Simulation summary

Within HISS, an N dangling bond (backed by three Ga) near the interface of Al2SiO5 on GaN(0001) (1.1 Å into the GaN from interface 2, the N face, (000-1), of GaN against Al2SiO5, total charge +1, reaction: among the atoms of N-H + H on an anion, a step that breaks N-H, Al-O, O-H, O-Al, Al-O and Al-O and forms N-H, Al-O, O-Al, Al-O, O-Al and O-H) (remark: one path at one site in one model; an end point may not be fully relaxed; not checked against measurements) is found to have a final-state energy minus the summed energies of the lone neutral dangling bond, gas-phase H2 and a hole at the GaN valence band edge of -5.91 eV.